Simulation summary

* Hf3Al3C5 [P63/mmc, hexagonal]: DFT-r2SCAN mean atoms-in-molecules (AIM) charge on Hf 2.03 e, mean atoms-in-molecules (AIM) charge on Al 2.38 e, mean atoms-in-molecules (AIM) charge on C -2.65 e
* MgAu2F8 [C2/m]: r²SCAN+rVV10 mean atoms-in-molecules (AIM) charge on Mg 1.81 e, mean atoms-in-molecules (AIM) charge on Au 1.59 e, mean atoms-in-molecules (AIM) charge on F -0.62 e
* LaNb2Ru2 [I4/mmm, tetragonal]: DFT-r2SCAN mean atoms-in-molecules (AIM) charge on La 1.42 e, mean atoms-in-molecules (AIM) charge on Nb 0.86 e, mean atoms-in-molecules (AIM) charge on Ru -1.57 e
* AgInTeS4 [Imma, orthorhombic]: DFT-r2SCAN mean atoms-in-molecules (AIM) charge on Ag 0.48 e, mean atoms-in-molecules (AIM) charge on In 1.45 e, mean atoms-in-molecules (AIM) charge on Te 1.26 e, mean atoms-in-molecules (AIM) charge on S -0.80 e